Calculated properties

stannite Cu2ZnSiTe4 (space group I-42m) by PBEsol with ACBN0's U's -> mean ACBN0 U_p of the most electronegative anion 1.7 eV